monoclinic CsKAl2Te4 in No. 5
functional: DFT-r2SCAN
remark: doubtful: the cell and its end members may not have kept one structure
ΔE_mix vs. C2/c CsAlTe2 and C2/c KAlTe2: 13.89 meV atom⁻¹